Calculated properties

an independent-particle absorption spectrum (r²SCAN, shifted to HSE06's gap) predicts that O$_{8}$Th$_{3}$Zr (I-42m) has a threshold energy hν for an absorption coefficient of 1 per micron of 6.26 eV, an ion-clamped dielectric constant within the independent-particle approximation (IPA) of 4.23, an IPA birefringence Δn(0) in the static limit of 0.006, a n(0) (IPA) of 2.06, an optical birefringence at λ = 589 nm (provided ħω is below the direct bandgap) of 0.006 and a n at 589 nm (for ħω < direct E$_{g}$) of 2.09.